Simulation summary

When Mn2RhSe4 [Cm] (600 K) is calculated with DFT-r2SCAN (remark: metallic, and in good metals electrons carry most of the heat; the lattice part leaves out scattering by electrons, so may be too high), the κL along a in a single 100 nm grain is 0.71 W m-1 K-1, the grain-interior phonon thermal conductivity parallel to b at 100 nm grain size is 1.2 W m-1 K-1 and the single-grain lattice thermal conductivity κl (c axis, 100 nm grain) is 0.78 W m-1 K-1.
When Ba11In6O3 [I4/mcm] (300 K) is calculated with DFT-r2SCAN (remark: metallic, and in good metals electrons carry most of the heat; the lattice part leaves out scattering by electrons, so may be too high), the κL along a in a single 100 nm grain is 0.53 W m-1 K-1, the grain-interior phonon thermal conductivity parallel to b at 100 nm grain size is 0.53 W m-1 K-1 and the single-grain lattice thermal conductivity κl (c axis, 100 nm grain) is 0.56 W m-1 K-1.
When MgGa2SiAs4 [I-42m] (600 K) is calculated with DFT-r2SCAN, the κL along a in a single 100 nm grain is 4.9 W m-1 K-1, the grain-interior phonon thermal conductivity parallel to b at 100 nm grain size is 4.9 W m-1 K-1 and the single-grain lattice thermal conductivity κl (c axis, 100 nm grain) is 4.4 W m-1 K-1.
When monoclinic Li2Co(SO4)2 (600 K) is calculated with r²SCAN+U, the κL along a in a single 100 nm grain is 1.8 W m-1 K-1, the grain-interior phonon thermal conductivity parallel to b at 100 nm grain size is 1.4 W m-1 K-1 and the single-grain lattice thermal conductivity κl (c axis, 100 nm grain) is 1.7 W m-1 K-1.
We ran r²SCAN+rVV10 on LaZnAsSe [R-3m] (300 K) and found that its κL along a in a single 100 nm grain is 2.4 W m-1 K-1, its grain-interior phonon thermal conductivity parallel to b at 100 nm grain size is 2.4 W m-1 K-1 and its single-grain lattice thermal conductivity κl (c axis, 100 nm grain) is 0.43 W m-1 K-1.
We ran DFT-r2SCAN on PdTiO4 [Cmmm] (600 K) and found that its κL along a in a single 100 nm grain is 4.9 W m-1 K-1, its grain-interior phonon thermal conductivity parallel to b at 100 nm grain size is 4.8 W m-1 K-1 and its single-grain lattice thermal conductivity κl (c axis, 100 nm grain) is 10 W m-1 K-1.
We ran DFT-r2SCAN on Pr4Si3S12 [R3c] (600 K) and found that its κL along a in a single 100 nm grain is 0.37 W m-1 K-1, its grain-interior phonon thermal conductivity parallel to b at 100 nm grain size is 0.37 W m-1 K-1 and its single-grain lattice thermal conductivity κl (c axis, 100 nm grain) is 0.51 W m-1 K-1.
We ran r²SCAN+rVV10 on Sr4CaTe5 [I4/mmm] (300 K) and found that its κL along a in a single 100 nm grain is 5.6 W m-1 K-1, its grain-interior phonon thermal conductivity parallel to b at 100 nm grain size is 5.6 W m-1 K-1 and its single-grain lattice thermal conductivity κl (c axis, 100 nm grain) is 3.3 W m-1 K-1.
When CdAlSbSe [R3m] (300 K) is calculated with r²SCAN+rVV10, the κL along a in a single 100 nm grain is 5.0 W m-1 K-1, the grain-interior phonon thermal conductivity parallel to b at 100 nm grain size is 5.0 W m-1 K-1 and the single-grain lattice thermal conductivity κl (c axis, 100 nm grain) is 3.5 W m-1 K-1.
When Sr2ZnPN [P21/m] (600 K) is calculated with DFT-r2SCAN, the κL along a in a single 100 nm grain is 1.4 W m-1 K-1, the grain-interior phonon thermal conductivity parallel to b at 100 nm grain size is 2.4 W m-1 K-1 and the single-grain lattice thermal conductivity κl (c axis, 100 nm grain) is 1.3 W m-1 K-1.
We ran DFT-r2SCAN on yavapaiite-type BaGe(PO4)2 [C2/m] (600 K) and found that its κL along a in a single 100 nm grain is 1.6 W m-1 K-1, its grain-interior phonon thermal conductivity parallel to b at 100 nm grain size is 2.5 W m-1 K-1 and its single-grain lattice thermal conductivity κl (c axis, 100 nm grain) is 1.2 W m-1 K-1.
We ran r²SCAN+rVV10 on ErSCl [Pmmn] (600 K) and found that its κL along a in a single 100 nm grain is 2.6 W m-1 K-1, its grain-interior phonon thermal conductivity parallel to b at 100 nm grain size is 2.6 W m-1 K-1 and its single-grain lattice thermal conductivity κl (c axis, 100 nm grain) is 0.35 W m-1 K-1.